DFT-r2SCAN predicts that a neutral Ba-site vacancy (VBa) in Dion–Jacobson layered perovskite CsBa2Nb3O10 (relative to the pure elements, supercell of 32 atoms) has a formation enthalpy of 10.0 eV.